{"formula": "amorphous In-Ga-O with In:Ga = 2:1", "case": "O atom (bonded to 3 In and 1 Ga at 1.92 to 2.43 Å), defect-free, quenched sample 4", "xc": "HSE06 on r2SCAN geometries", "remark": "such values missed their lab check; a learned potential made the glass", "quadrupole coupling C_Q of ¹⁷O [MHz]": 2.21}